Task: estimate the PBE+D3(BJ) result for MoNbS4 in P-6m2, no. 187 (biaxially strained by +4.5% in the (0001) plane).
Answer: strain normal to the (0001) plane -1.205 %